Computed values

GaOF (P41212), electrons by HSE06 + SOC => thermopower at 600 K for a doping level of 1e+18 cm⁻³ -458 μV K⁻¹, thermopower at 600 K for a doping level of 1e+19 cm⁻³ -264 μV K⁻¹, thermopower at 600 K for a doping level of 1e+20 cm⁻³ -99 μV K⁻¹
HfOS (P2₁3, cubic), T = 600 K by r2SCAN => cutoff frequency for 50% of the phonon heat transport 61 cm⁻¹, cutoff frequency for 90% of the phonon heat transport 156 cm⁻¹
Ba2SrIn2As4 (C2/m) by r2SCAN + SOC (remark: The undoped crystal's own electrons and holes change the coefficient by 10 μV/K or more up to 10¹⁸ per cm³ at 600 K and up to 10¹⁹ at 900 K, and the second set's often at heavier doping and lower temperature too. Those values, of which some even have their sign reversed, hang on the gap, and on giving electrons and holes the same relaxation time. r2SCAN usually makes a gap too narrow. HSE06 gives these bands a gap of 0.73 eV) => relaxation-time-normalized electrical conductivity of the undoped crystal along its most conductive axis at 300 K 0.00046 ×10¹⁸ per Ω m s, relaxation-time-normalized electrical conductivity of the undoped crystal along its most conductive axis at 600 K 0.13 ×10¹⁸ per Ω m s, relaxation-time-normalized electrical conductivity of the undoped crystal along its most conductive axis at 900 K 1.2 ×10¹⁸ per Ω m s, undoped σ/τ along the second-best conducting axis at 300 K 0.00029 ×10¹⁸ per Ω m s, undoped σ/τ along the second-best conducting axis at 600 K 0.072 ×10¹⁸ per Ω m s, undoped σ/τ along the second-best conducting axis at 900 K 0.56 ×10¹⁸ per Ω m s
Ba₃S₄SnTe (Cmcm, orthorhombic), p-type transport by r2SCAN + SOC => thermopower at 600 K for a doping level of 1e+18 cm⁻³ 717 μV K⁻¹, thermopower at 600 K for a doping level of 1e+19 cm⁻³ 519 μV K⁻¹, thermopower at 600 K for a doping level of 1e+20 cm⁻³ 323 μV K⁻¹, thermopower at 600 K for a doping level of 1e+21 cm⁻³ 133 μV K⁻¹
La3Au3Bi4 (I-43d), holes by HSE06 + SOC => thermopower at 900 K for a doping level of 1e+18 cm⁻³ -217 μV K⁻¹, thermopower at 900 K for a doping level of 1e+19 cm⁻³ -111 μV K⁻¹, thermopower at 900 K for a doping level of 1e+20 cm⁻³ 277 μV K⁻¹, thermopower at 900 K for a doping level of 1e+21 cm⁻³ 129 μV K⁻¹
Hf₂Hg (I4/mmm, tetragonal) by r2SCAN => dω/dP of the highest-frequency phonon 1.8 cm-1/GPa, Grueneisen coefficient of the highest-lying vibrational mode 1.40, lowest mode Grüneisen parameter γ_i, excluding modes below 50 cm-1 1.4, modulus of volume elasticity 123 GPa
HfP2S6 (Fdd2) by r2SCAN+rVV10 and r2SCAN => strongest infrared line wavenumber 580 cm⁻¹, integrated intensity of the strongest infrared absorption band 547 km/mol, sum of IR intensities 3338 km/mol, highest LO frequency of the IR-active modes 619 cm⁻¹
ordered CdTe₀.₂₅Se₀.₅S₀.₂₅ (I4̄2m, tetragonal), p-type transport by HSE06 + SOC => thermopower at 600 K for a doping level of 1e+18 cm⁻³ 599 μV K⁻¹, thermopower at 600 K for a doping level of 1e+19 cm⁻³ 403 μV K⁻¹, thermopower at 600 K for a doping level of 1e+20 cm⁻³ 221 μV K⁻¹, thermopower at 600 K for a doping level of 1e+21 cm⁻³ 86 μV K⁻¹
BIn₂O₁₂P₃ (P6₃/m, hexagonal), p-type transport by HSE06 + SOC (remark: The holes are so heavy that they may hop rather than move in bands, which the calculation assumes) => maximum S²σ/τ at 300 K 6.5 ×10¹⁰ W/(m K² s), maximum S²σ/τ at 600 K 7.1 ×10¹⁰ W/(m K² s), maximum S²σ/τ at 900 K 7.0 ×10¹⁰ W/(m K² s)
Li2BaMg(PO4)2 (P-3), electrons by HSE06 + SOC => thermopower at 600 K for a doping level of 1e+18 cm⁻³ -521 μV K⁻¹, thermopower at 600 K for a doping level of 1e+19 cm⁻³ -328 μV K⁻¹, thermopower at 600 K for a doping level of 1e+20 cm⁻³ -177 μV K⁻¹, thermopower at 600 K for a doping level of 1e+21 cm⁻³ -106 μV K⁻¹
ScSe₂ (C2/m, monoclinic) by HSE06 + SOC => number density of carriers of each sign without doping at 600 K 1e+16 cm⁻³, number density of carriers of each sign without doping at 900 K 3.4e+17 cm⁻³
Ga₃Rh (P4₂/mnm, tetragonal) by r2SCAN + SOC (remark: The undoped crystal's own electrons and holes change the coefficient by 10 μV/K or more up to 10²¹ per cm³ at 300 K, up to 10²¹ at 600 K and up to 10²¹ at 900 K, and the second set's often at heavier doping and lower temperature too. Those values, of which some even have their sign reversed, hang on the overlap, and on giving electrons and holes the same relaxation time. HSE06 gives these bands no gap) => number density of carriers of each sign without doping at 300 K 5.1e+20 cm⁻³, number density of carriers of each sign without doping at 600 K 5.9e+20 cm⁻³, number density of carriers of each sign without doping at 900 K 7.1e+20 cm⁻³
Cu₆GeMoS₈ (P6₃mc, hexagonal), T = 600 K by r2SCAN => 3rd-order/2nd-order force ratio in percent for thermal displacements with classical statistics 28, four-phonon scattering as a percentage of all scattering of heat-carrying phonons 19, percentage contribution of tunneling to thermal conductivity 7
AlNd₃NiS₇ (P6₃, hexagonal) by r2SCAN (remark: without LO-TO splitting) => highest Γ-point phonon frequency 479 cm⁻¹
Ba₃CoO₉Ru₂ (Cmcm, orthorhombic), T = 300 K by r2SCAN+U => 3rd-order/2nd-order force ratio in percent for thermal displacements with classical statistics 17, four-phonon scattering as a percentage of all scattering of heat-carrying phonons 8, percentage contribution of tunneling to thermal conductivity 11
bixbyite O₃Y₂, p-type transport by HSE06 + SOC => thermopower at 300 K for a doping level of 1e+18 cm⁻³ 761 μV K⁻¹, thermopower at 300 K for a doping level of 1e+19 cm⁻³ 562 μV K⁻¹, thermopower at 300 K for a doping level of 1e+20 cm⁻³ 364 μV K⁻¹, thermopower at 300 K for a doping level of 1e+21 cm⁻³ 162 μV K⁻¹
Tm2O2S (P-3m1) by r2SCAN => static relative permittivity 12.8
ordered InSe₀.₂₅S₀.₇₅ (Pmn2₁, orthorhombic) by r2SCAN+rVV10 => V/N 30.2 Å³ per atom
AsDyS (Pnma, orthorhombic) by HSE06 => Seebeck coefficient at zero doping and 300 K with 1/τ(E) ∝ DOS(E) -4 μV K⁻¹, Seebeck coefficient at zero doping and 600 K with 1/τ(E) ∝ DOS(E) 48 μV K⁻¹, Seebeck coefficient at zero doping and 900 K with 1/τ(E) ∝ DOS(E) 48 μV K⁻¹
FInO₃Se (P2₁/m, monoclinic) by r2SCAN => V/N 15.0 Å³ per atom
ordered Ba₀.₈Ca₀.₂S (R3̄m, rhombohedral) by r2SCAN+rVV10 (remark: without LO-TO splitting) => highest Γ-point phonon frequency 279 cm⁻¹
Ga₂I₆Zr (R3̄, rhombohedral), T = 300 K by r2SCAN+rVV10 => phonon frequency below which 50% of the heat is carried for a grain size of 100 nm 25 cm⁻¹, phonon frequency below which 90% of the heat is carried for a grain size of 100 nm 69 cm⁻¹
AgCs₂NbS₄ (Fddd, orthorhombic) by r2SCAN+rVV10 => vibrational contribution to the free energy at 50 K 29 meV atom⁻¹, vibrational contribution to the free energy at 100 K 22 meV atom⁻¹, vibrational contribution to the free energy at 200 K -5 meV atom⁻¹, vibrational contribution to the free energy at 298 K -41 meV atom⁻¹, vibrational contribution to the free energy at 600 K -197 meV atom⁻¹, vibrational contribution to the free energy at 1000 K -462 meV atom⁻¹
O₂Ta (I4₁/a, tetragonal), p-type transport by HSE06 + SOC (remark: The holes are so heavy that they may hop rather than move in bands, which the calculation assumes) => maximum S²σ/τ at 300 K 5.1 ×10¹⁰ W/(m K² s), maximum S²σ/τ at 600 K 14 ×10¹⁰ W/(m K² s), maximum S²σ/τ at 900 K 19 ×10¹⁰ W/(m K² s)
FO₃PSr (P2₁/c, monoclinic), p-type transport by r2SCAN + SOC (remark: The holes are so heavy that they may hop rather than move in bands, which the calculation assumes) => thermopower at 900 K for a doping level of 1e+18 cm⁻³ 857 μV K⁻¹, thermopower at 900 K for a doping level of 1e+19 cm⁻³ 658 μV K⁻¹, thermopower at 900 K for a doping level of 1e+20 cm⁻³ 460 μV K⁻¹, thermopower at 900 K for a doping level of 1e+21 cm⁻³ 261 μV K⁻¹
GaMgNO (Pca2₁, orthorhombic) by r2SCAN => spontaneous electric polarisation (P_s) 111 μC/cm2, ferroelectric switching barrier (upper bound) 111 meV atom⁻¹, upper limit on the depth of the polar energy well 111 meV atom⁻¹, ideal polarisation reversal field (upper limit) 36.6 MV/cm, E_nonpolar − E_polar 111 meV atom⁻¹
AgCuHgSnTe₄ (I4̄, tetragonal) by r2SCAN + SOC (remark: The undoped crystal's own electrons and holes change the coefficient by 10 μV/K or more up to 10²⁰ per cm³ at 300 K, up to 10²⁰ at 600 K and up to 10²⁰ at 900 K, and the second set's often at heavier doping and lower temperature too. Those values, of which some even have their sign reversed, hang on the overlap, and on giving electrons and holes the same relaxation time. r2SCAN can close a real gap. HSE06 gives these bands a gap of 0.11 eV) => intrinsic σ/τ at 300 K 7.2 ×10¹⁸ per Ω m s, intrinsic σ/τ at 600 K 9.3 ×10¹⁸ per Ω m s, intrinsic σ/τ at 900 K 12 ×10¹⁸ per Ω m s
Tb2S3 (Pnma), at 300 K by r2SCAN => median mean free path of heat carriers 23 nm, median group speed of heat-conducting phonon modes 2.3 km/s, κ-weighted median phonon relaxation time 8.8 ps
ordered CuIn₀.₅Ga₀.₅O₂ (P3̄m1, trigonal), T = 300 K by r2SCAN => a-axis κ_ph within one 100 nm crystallite 6.2 W/(m K), intragranular κ_lat along the b axis (grain size 100 nm) 6.2 W/(m K), grain-interior phonon thermal conductivity parallel to c at 100 nm grain size 11 W/(m K)
In2GeSe (I-42d) by HSE06 + SOC => intrinsic σ/τ at 300 K 0.00033 ×10¹⁸ per Ω m s, intrinsic σ/τ at 600 K 0.068 ×10¹⁸ per Ω m s, intrinsic σ/τ at 900 K 0.47 ×10¹⁸ per Ω m s
BiF₅Zn (C2/c, monoclinic), p-type transport by HSE06 + SOC => thermopower at 900 K for a doping level of 1e+18 cm⁻³ 769 μV K⁻¹, thermopower at 900 K for a doping level of 1e+19 cm⁻³ 571 μV K⁻¹, thermopower at 900 K for a doping level of 1e+20 cm⁻³ 372 μV K⁻¹, thermopower at 900 K for a doping level of 1e+21 cm⁻³ 172 μV K⁻¹
HgZn2Te3 (Cc) by r2SCAN+rVV10 => formation energy per atom -0.41 eV per atom